{"formula": "FrYbCl3", "sg": "Pm-3m", "xc": "r2SCAN shifted to the HSE06 gap + SOC", "absorption coefficient at 589 nm from direct transitions [per μm]": 0.00, "ideal solar cell efficiency for a 0.5 μm thick absorber with direct absorption only [%]": 9.1}
{"formula": "HfZrAl", "sg": "P63/mmc", "xc": "r2SCAN meta-GGA", "unscreened free-carrier plasma energy ħω_p [eV]": 3.98, "minimum principal-axis bare plasma energy ħω_p,min [eV]": 3.48, "lowest plasmon frequency [eV]": 16.23, "solar absorptance αs (opaque) [%]": 46, "visible light transmittance of a 10 nm film [%]": 22, "width of the photon-energy range with hyperbolic dispersion [eV]": 0.00}
{"formula": "CsCuPaS4", "sg": "P21/m", "xc": "r2SCAN+rVV10", "Bader partial charge averaged over Cs sites [e]": 0.81, "Bader partial charge averaged over Cu sites [e]": 0.51, "Bader partial charge averaged over Pa sites [e]": 2.31, "Bader partial charge averaged over S sites [e]": -0.91}
{"formula": "LaMn2GeC", "sg": "Cmcm", "xc": "r2SCAN meta-GGA", "lanthanum 5d density of states at the Fermi energy per eV per lanthanum atom": 0.18, "lanthanum 4f density of states at the Fermi energy per eV per lanthanum atom": 0.079, "manganese 3d density of states at the Fermi energy per eV per manganese atom": 0.64, "germanium 4s density of states at the Fermi energy per eV per germanium atom": 0.027, "germanium 4p density of states at the Fermi energy per eV per germanium atom": 0.38, "carbon 2p density of states at the Fermi energy per eV per carbon atom": 0.28}
{"formula": "Ti6VSn", "sg": "Amm2", "xc": "r2SCAN meta-GGA", "titanium 3d density of states at the Fermi energy per eV per titanium atom": 0.97, "vanadium 3d density of states at the Fermi energy per eV per vanadium atom": 0.45, "tin 5s density of states at the Fermi energy per eV per tin atom": 0.010, "tin 5p density of states at the Fermi energy per eV per tin atom": 0.13}
{"formula": "AuGaAl", "sg": "P4/nmm", "xc": "r2SCAN meta-GGA", "mean atomic volume [Å³/atom]": 18.4}
{"formula": "C16H13Br4N", "sg": "P-1", "xc": "r2SCAN+rVV10", "hole effective mass mh* at 14° from [100] [m0]": 4.6, "mh* at 19° from [01−1] [m0]": 9.0, "mh* at 9° from [1−1−1] [m0]": 38}
{"formula": "Co2Ni4Cu", "sg": "R-3m", "xc": "r2SCAN meta-GGA", "relative change in magnetic moment per unit volumetric strain, (dM/M)/(dV/V)": 0.61, "hydrostatic bulk modulus [GPa]": 209}
{"formula": "SrGa2SnO6", "sg": "R-3", "xc": "r2SCAN meta-GGA", "rigidity modulus [GPa]": 55.7, "elastic modulus [GPa]": 144, "Poisson ratio": 0.29, "density [g/cm3]": 5.27, "hydrostatic bulk modulus [GPa]": 108, "universal elastic anisotropy index": 1.8}
{"formula": "Mg4IrPdGe2", "sg": "P-6m2", "xc": "r2SCAN meta-GGA", "density of states at the Fermi level with spin-orbit coupling [per eV per atom]": 0.17}
{"formula": "FeRhPd2Pt2", "sg": "Pmc21", "xc": "r2SCAN meta-GGA", "μ_Fe [μB]": 3.52, "μ_Rh [μB]": 0.57}
{"formula": "P4O7S", "sg": "P-1", "xc": "r2SCAN+rVV10", "n(P 3p) per atom summed over filled states": 1.5, "P 3p-band center vs. VBM (occupied states) [eV]": -5.31, "n(O 2p) per atom summed over filled states": 4.8, "O 2p-band center vs. VBM (occupied states) [eV]": -4.67, "n(S 3p) per atom summed over filled states": 4.4, "S 3p-band center vs. VBM (occupied states) [eV]": -1.23}
{"formula": "SmAuGe", "sg": "P63mc", "xc": "r2SCAN meta-GGA", "imaginary dielectric function ε2 (interband only) at 0.5 eV": 8.9, "imaginary dielectric function ε2 (interband only) at 0.75 eV": 9.2, "imaginary dielectric function ε2 (interband only) at 1 eV": 10, "imaginary dielectric function ε2 (interband only) at 1.25 eV": 19, "imaginary dielectric function ε2 (interband only) at 1.5 eV": 36, "imaginary dielectric function ε2 (interband only) at 2 eV": 31}
{"formula": "Sc2RuCu", "sg": "P4/mmm", "xc": "r2SCAN meta-GGA", "bare plasma frequency ωpl [eV]": 5.34, "square root of the mean-square Fermi velocity [×10⁵ m/s]": 5.87, "ρλ [×10⁻¹⁶ Ω m²]": 10.4, "smallest principal plasma frequency [eV]": 5.16, "ħω_p (max) [eV]": 5.42, "electrical resistivity times electron mean free path (ρ·λ) for transport along the best axis [×10⁻¹⁶ Ω m²]": 9.77}
{"formula": "FeNiAl2", "sg": "P4/mmm", "xc": "r2SCAN meta-GGA", "largest sphere-integrated spin magnetic moment [μB]": 1.75}
{"formula": "FeRhNbO6", "sg": "P42nm", "xc": "r2SCAN+U shifted to the HSE06 gap", "refractive index in the long-wavelength limit": 2.95, "high-frequency relative permittivity": 8.70, "589 nm refractive index": 3.51, "long-wavelength birefringence": 0.028, "refractive-index anisotropy at 589 nm": 0.197, "absorption threshold for vertical transitions at α = 1 μm⁻¹ [eV]": 1.55}
{"formula": "ZrSe3", "sg": "P21/m", "xc": "r2SCAN+rVV10", "C11 [GPa]": 99.3, "C12 [GPa]": 18.7, "C13 [GPa]": 9.7, "C22 [GPa]": 133, "C23 [GPa]": 16.7, "C33 [GPa]": 49.4}
{"formula": "Ca2NbPt3Si4", "sg": "P-4m2", "xc": "r2SCAN meta-GGA", "C11 [GPa]": 176, "C12 [GPa]": 101, "C13 [GPa]": 111, "C33 [GPa]": 195, "C44 [GPa]": 50.1, "C66 [GPa]": 48.6}
{"formula": "NaLi2PuBr6", "sg": "R3", "xc": "r2SCAN+rVV10", "net magnetization [T]": 0.21}
{"formula": "LaRhO3", "sg": "Imma", "xc": "r2SCAN meta-GGA", "Vzz(La) [×10²¹ V/m²]": -15.5, "EFG asymmetry parameter η at the La site": 0.81, "absolute value of the nuclear quadrupole coupling constant of lanthanum [MHz]": 77.1, "highest-frequency La NQR line [MHz]": 15.4, "Vzz(Rh) [×10²¹ V/m²]": -3.37, "EFG asymmetry parameter η at the Rh site": 0.85}
{"formula": "Sc2RhCu", "sg": "Fm-3m", "xc": "r2SCAN meta-GGA", "enthalpy of formation [eV/atom]": -0.66}
{"formula": "C6H6LaNO8S", "sg": "P-1", "xc": "r2SCAN+rVV10", "C24 [GPa]": 0.6, "C25 [GPa]": 2.8, "C26 [GPa]": -3.1, "C34 [GPa]": -1.8, "C35 [GPa]": 19.8, "C36 [GPa]": -0.7}
{"formula": "Hf5In3P", "sg": "P63/mcm", "xc": "r2SCAN meta-GGA", "density of states at the Fermi level with spin-orbit coupling [per eV per atom]": 0.52}
{"formula": "Na3Bi2MnS6", "sg": "C2/m", "xc": "r2SCAN meta-GGA", "n(Bi 6s) per atom summed over filled states": 2.0, "Bi 6s-band center vs. VBM (occupied states) [eV]": -9.99, "n(Bi 6p) per atom summed over filled states": 2.1, "n(Mn 3d) per atom summed over filled states": 5.2, "Mn 3d-band center vs. VBM (occupied states) [eV]": -3.23, "n(S 3p) per atom summed over filled states": 4.9}